TaW2Mo (Imm2), neutral W-on-Mo antisite, 36-atom cell, from the pure elements by HSE06 (remark: doubtful: it includes the strain energy of another functional's geometry) → E_f 0.0 eV
RhCo2 (No. 129) by optPBE-vdW → density of states N(E) averaged over approximately EF ± 0.2 eV 1.331 states/eV per atom, spin polarization P close to the Fermi level -27.49 %, largest on-site spin moment 1.629 μ_B
BaCaAu2 (Fm-3m), (110) surface, 8.0 Å film by LDA → calculated bandgap energy 0.0 eV
La4Ni3Sb8 (No. 42), neutral vacant Ni site (site 1 of 2), 30-atom cell by r2SCAN → density of states N(E) averaged over approximately EF ± 0.4 eV 0.556 states/eV per atom